Within PBE+D3(BJ), 2H-Au (remark: doubtful) is found to have a density of electronic states g(E) within roughly 0.4 eV on either side of the Fermi level of 0.300 states/eV per atom.
titanium molybdenum palladium silicide (TiMoPd2Si4) (P4/mmm) was studied in AM05, where its density of electronic states g(E) within roughly 0.4 eV on either side of the Fermi level equals 0.500 states/eV per atom.
Within GGA-PBEsol, intermetallic Na4Pd3AuPb4 (C222) is found to have a density of electronic states g(E) within roughly 0.4 eV on either side of the Fermi level of 0.359 states/eV per atom and an energy of mixing ΔE_mix (reference states: NaAuPb and NaPdPb, both in space group Fmmm) of -5.565 meV/atom.
Within GGA-PBEsol, a neutral C interstitial (C_i) in YLuB4C4 (P4/m) (calculated in a cell of 40 atoms) is found to have a density of electronic states g(E) within roughly 0.4 eV on either side of the Fermi level of 0.149 states/eV per atom.
Within GGA-PBEsol, Ge substituting for Si (Ge_Si) (next to 2 Co, 2 Ni and 6 Si) in cobalt nickel silicide (CoNiSi4) (P4/nmm) (1 in every 32 substituted) is found to have a density of electronic states g(E) within roughly 0.4 eV on either side of the Fermi level of 0.198 states/eV per atom.
Within GGA-PBE, zirconium titanium molybdenum nitride (Zr2Ti3MoN6) (Cm) is found to have a density of electronic states g(E) within roughly 0.4 eV on either side of the Fermi level of 0.412 states/eV per atom.
intermetallic Lu3ScOs8 (P3m1) was studied in GGA-PBEsol, where its density of electronic states g(E) within roughly 0.4 eV on either side of the Fermi level equals 0.903 states/eV per atom and its energy of mixing ΔE_mix (reference states: LuOs2 and ScOs2, both in space group P63/mmc) equals 1.573 meV/atom.
In substituting for Ge (In_Ge) (site 2 of 2) in CdGeAs2 (Amm2) (1 in every 8 substituted) was studied in r2SCAN meta-GGA, where its density of electronic states g(E) within roughly 0.4 eV on either side of the Fermi level equals 0.266 states/eV per atom.